First-principles data

HSE06//r2SCAN+rVV10 gives the removal of one surface atom as ZrF4(g) on rearranged m-ZrO2(001) slab with HF adsorbed on the bare surface at an areal density of 16.8 nm⁻² (surface area of 1.07 nm² per cell) (remark: not checked against measurements; a rebuilt layer, which a real surface needn't reach; an upper bound) an energy cost of removal at the easiest site found, with any ligands abstracted from the surface of 2.13 eV.
RPBE + transition-state theory with a kT/h prefactor predicts that a Ge dangling bond (backed by two Si and one Ge) near the interface of SiO2 on relaxed Si0.5Ge0.5(001) (0.9 Å into the Si0.5Ge0.5 from interface 1, total charge 0, reaction: Ge-H + H2O → Ge-OH + H2) (remark: one path at one site in one model; not checked against measurements) has a log₁₀ of the forward reaction rate (s⁻¹) including zero-point energy at 125 °C of -11.9, a log₁₀ of the forward reaction rate (s⁻¹) including zero-point energy at 400 °C of -1.5, a decadic logarithm of the ZPVE-corrected rate constant of the reverse reaction in s⁻¹ at 125 °C of 3.5 and a decadic logarithm of the ZPVE-corrected rate constant of the reverse reaction in s⁻¹ at 400 °C of 7.6.
DFT-r2SCAN gives interstitial Bi in amorphous NbN (atom relaxed after insertion at the largest voids, unweighted mean over sites) (remark: not checked against measurements; a learned potential made the glass; the glass settled further at some sites) an incorporation energy with respect to bulk Bi of 2.55 eV.
harmonic transition-state theory on r2SCAN+rVV10//rev-vdW-DF2 predicts that the reaction SiH3Cl* → SiH3* + Cl* on Si-terminated TaSi2(10-12) precovered with 7.9 CH3 per nm² (1.53 nm² cell) (remark: the same calculation in rev-vdW-DF2 missed its lab check on clean surfaces' barriers; the surface itself rearranges; the layer has a lower arrangement that the search missed; the barrier may be far too high, as the path may not begin at the reactant's lowest pose; the saddle has no imaginary mode on a rigid slab; further bonds break past the saddle) has a log10 of the backward rate constant in site⁻¹ s⁻¹ at 300 °C and unit coverages of -4.3.
DFT-r2SCAN gives a Ga atom (bonded to 4 O; 3.54 Å from the defect) at an O vacancy holding one H (charge +1; as H on metal; the missing O was bonded to 1 Ga and 3 Zn; nearest metals Ga at 1.7 Å, Zn at 2.0 Å, Zn at 2.1 Å, Zn at 2.6 Å and Zn at 3.4 Å) in amorphous In-Ga-Zn oxide (In:Ga:Zn = 1:3:6) (remark: not checked against measurements; a learned potential made the glass; without the cell's charged background, about 0.2 eV higher per unit of positive charge; with the core hole its sign may differ) a ΔE_B(Ga 1s, initial state) with respect to the pristine-film Ga average of -0.19 eV and a Ga 1s binding energy shift without final-state effects, relative to the same atom in the absence of the defect of -0.11 eV.
DFT-r2SCAN gives a Ga atom (with a share of the trapped electrons; neighbours O at 1.90, 1.91 and 1.96 Å; nearest metal Zn at 2.43 Å; 1.75 Å from the defect) at an O vacancy with one H 3.9 Å away (charge -1; as H on metal; the missing O was bonded to 2 Ga and 1 Zn; the metals nearest to the vacant site are Zn at 1.2 Å, Ga at 1.8 Å, Ga at 2.2 Å, Zn at 3.1 Å and Zn at 3.6 Å) in amorphous In-Ga-Zn oxide (In:Ga:Zn = 1:3:2) (remark: such values missed their lab check; a learned potential made the glass; metals trap two of the electrons, and in HSE06 such forms are almost never as stable as charge +1; includes a lasting rearrangement of the glass) a NQCC C_Q for Ga-71 of -29.6 MHz and a quadrupolar asymmetry parameter η_Q of 0.46.
HISS predicts that Mg on Ga's site next to a vacancy of Ga in wurtzite GaN (P63mc) (net spin 2 μB at charge -2 and 1 μB at charge -3) (remark: the pair isn't bound at some charges; such barriers missed their lab check, and real ones can be far lower) has a height of the crossing point above the initial-state minimum in the configuration coordinate diagram, electron capture at q = -2 of 0.15 eV, a Marcus barrier height for electron trapping at the defect with charge -2 of 0.17 eV and a hole capture barrier from Marcus theory (initial charge state -3) of 1.24 eV.
DFT-HSE06 gives a palladium-on-silicon substitution in β-Si3N4 (P63/m) (charge +1, spin 1/2, about Cs symmetry, nucleus: Si with 4 N at 1.72 to 1.73 Å, 3.15 Å from the atom with the most spin, mean of 2 alike) (remark: the isotropic part lacks core polarization) a weakest principal silicon-29 hyperfine coupling of -4.18 MHz, an intermediate-magnitude principal value of the ²⁹Si hyperfine tensor of -4.68 MHz and a ²⁹Si principal hyperfine coupling constant of largest magnitude of -8.64 MHz.
rev-vdW-DF2 predicts that Si2H6(ads) on F-precovered Ir(211) with an F areal density of 12.8 × 10^14 cm⁻² (in-plane cell area 1.09 nm²) (remark: the layer rearranges into a higher form than its reference, and a lower one may exist; a pose with a barely broken bond is lower; an adsorbed state may be short-lived; it may split as it lands) has a q_Bader(ads) of 0.72 e, a ΔΦ (after minus before adsorption) of -1.01 eV and a highest harmonic vibrational frequency of the adsorbate of 2245 cm^-1.
DFT-r2SCAN gives an intact Al–O bond near the interface between Al2O3 and 4H-SiC(0001) (1.3 Å into the amorphous Al2O3 from interface 1, the Si face, (0001), of 4H-SiC against Al2O3, total charge 0, reaction: among the atoms of Al-O + HF, a step that breaks O-H and forms O-H) (remark: one path at one site in one model; not checked against measurements) a reaction energy ΔE_r (E_FS − E_IS) of 0.39 eV.
DD-PBE0 on HSE06 geometries predicts that a lutetium-on-hafnium substitution next to a fluorine-on-oxygen substitution in monoclinic HfO2 (charge +1, spin 1/2, on the O site with 3 Hf at a mean 2.08 Å, about C1 symmetry, nucleus: Hf with 7 O at 2.04 to 2.26 Å, 3.51 Å from the atom with the most spin) (remark: the isotropic part lacks core polarization) has an isotropic hyperfine coupling constant of ¹⁷⁷Hf of -4.16 MHz and a dipolar ¹⁷⁷Hf hyperfine coupling constant T (A∥ = a_iso + 2T) of 0.05 MHz.
r2SCAN on HSE06 geometries predicts that Si on Al's site next to a vacancy of Al in wurtzite AlN (P63mc) (charge +1, spin 3/2, about C1 symmetry, nucleus: Si with 4 N at 1.70 to 1.79 Å, part of the defect, 5.02 Å from the atom with the most spin) (remark: the ground state is unsure; the isotropic part lacks core polarization) has an isotropic hyperfine constant a(²⁹Si) of 3.42 MHz and an anisotropic ²⁹Si hyperfine constant b (A∥ = a + 2b) of -0.16 MHz.
harmonic transition-state theory on r2SCAN+rVV10//rev-vdW-DF2 predicts that dissociation of adsorbed BH2OC(CH3)(CHC(CH3)(O)) into adsorbed BHOC(CH3)(CHC(CH3)(O)) and an adsorbed H atom on the (211) surface of Rh (remark: the same calculation in rev-vdW-DF2 missed its lab check on barriers; a lower, chelated state may have been missed; the slab's lower magnetic state isn't used) has a log₁₀ of the forward rate constant k_f (s⁻¹) at 200 °C of 10.4, a log₁₀ of the forward rate constant k_f (s⁻¹) at 300 °C of 10.9 and a log₁₀ of the forward rate constant k_f (s⁻¹) at 400 °C of 11.2.
DFT-HSE06 predicts that a tin-on-silicon substitution next to a germanium-on-silicon substitution in quartz (SiO2) (P3221) (charge -1, spin 1/2, about C1 symmetry, nucleus: Ge with 4 O at 1.71 to 1.75 Å, part of the defect, 3.0 Å from the atom with the most spin) (remark: a lower, rearranged state exists) has a C_Q(⁷³Ge) of 39.5 MHz, an electric field gradient asymmetry parameter of 0.42, an atomic spin population (Voronoi partitioning) of 0.015 electrons, a net s-electron spin within the atom's projector augmented-wave sphere of -0.001 electrons and a local p-channel spin population (PAW-sphere projection) of -0.006 electrons.
DFT-r2SCAN predicts that a tin-on-gallium substitution next to a beryllium-on-gallium substitution in GaAs (charge 0, Cs symmetry, local vibrational mode: the 2nd highest of 3) has a kinetic energy distribution (KED) fraction for the Be atom in the defect of 0.93, a fraction of the mode's kinetic energy on an As atom 2.29 Å from the defect's Be (larger fraction of 2 such atoms) of 0.03, a fraction of the mode's kinetic energy on an As atom 2.29 Å from the defect's Be (smaller fraction of 2 such atoms) of 0.03 and a displacement angle θ relative to ⟨110⟩ (defect Be) of 1 degrees.
r2SCAN+rVV10 predicts that La-doped polar orthorhombic ZrO2 (Pca2₁) with La on 6.25% of cation sites and charge-compensating vacancies on 1.56% of O sites (+1% biaxially strained (001) film, disorder represented by a single Zr30La2O63 SQS, concerted polarization flip along the tetragonal pathway) (remark: the tetragonal structure is distorted) has a cell volume per cation at the saddle point of 35.14 Å³ and a calculated band gap E_g (at the transition state) of 3.88 eV.
DFT-PBEsol gives the band of the O-C stretch of CH bonded to two C and O (mixed with the C-C stretch of CH3 bonded to C; rock of CH3 bonded to C; one mode per cell) at the reacting site after the step AlMe2(OiPr) → AlMe(OiPr)* + Me* on bare Ru(0001) surface (in-plane cell area of 1.0 nm²) (remark: not checked against measurements; the product may have lower forms) an infrared intensity per cell for polarization perpendicular to the surface of 12 km/mol.
optB86b-vdW on r2SCAN geometries predicts that interstitial tin in Ta2AlC (P63/mmc) (remark: not checked against measurements; it pushes an atom of Al off its site) has a heat of solution of Sn from bulk tin of 2.69 eV.
r2SCAN on r2SCAN+rVV10 geometries predicts that a C atom (in C4H10AlO; bonded to 3 H and C; one of 2 alike) of the adsorbed product of the step AlMe2(OiPr) → AlMe(OiPr)* + Me* on pristine Al(111) (adsorbate coverage of 0.91 per nm²) (remark: the product may have lower forms) has a Bader charge on C in the ground state of -0.04 e.
ωB97X-D3(BJ) predicts that the gas-phase ligand exchange Ni(tmeda)Cl2 + AlI3 → Ni(tmeda)ClI + AlClI2 (tmeda: tetramethylethylenediamine) has a reacting Ni-Cl bond length in reactant 1 of 2.21 angstrom, a Mayer bond order of the reacting Ni-Cl bond in the first reactant of 0.83, a q_Hirshfeld(Ni) in the first reactant of 0.28 e, a length of the aluminum–iodine bond that reacts in the second reactant of 2.43 angstrom, a Mayer bond index for the Al-I bond that reacts in the second reactant of 1.29 and a charge on the aluminum centre in the second reactant by Hirshfeld partitioning of 0.35 e.
DFT-PBEsol gives the band of the Si-O stretch of OH bonded to Si (mixed with the bend of OH bonded to Si; motion of the slab's own bonds; the higher in wavenumber of 2 such; 2 modes per cell) at the reacting site before the step O-H* + MoO2Cl2 → O-MoO2Cl* + HCl on Si0.5Ge0.5(100) with every dimer's Si capped by OH and its Ge by H, the OH groups on alternate sides of the row (in-plane cell area of 1.2 nm²) (remark: not checked against measurements; one random arrangement of the alloy; rough, from few k-points) an integrated IR absorption intensity per cell, summed over both in-plane polarisations of 160 km/mol.
RPBE at r2SCAN's lattice gives interstitial hydrogen next to an aluminum-on-zinc substitution in ZnTe (charge 0, C3v symmetry, local vibrational mode: the 3rd highest of 3, 2-fold degenerate) a vibrational wavenumber in the harmonic approximation using a cell with 64 sites and a single k point of 313 cm^-1.
binary-encounter-Bethe (BEB) theory on G0W0 levels//ωB97X-D3(BJ) predicts that gaseous Mo(NH2) (name: amidomolybdenum) (remark: not checked against measurements; a structure keeps a stray imaginary mode) has a maximum total EI cross section of 10.4 Å² and an E(σ_max) for electron-impact ionization of 63 eV.
r2SCAN+rVV10 gives one Si atom on free-standing monolayer 1H-WSe2 with two Se vacancies, one in each face and as close as they can be (as landed) a highest harmonic vibrational frequency of the guest (sheet fixed) of 420 cm^-1, a 2nd largest harmonic wavenumber from the guest-only partial Hessian (sheet frozen) of 419 cm^-1 and a harmonic frequency of the adsorbate's 3rd highest mode (substrate held fixed) of 350 cm^-1.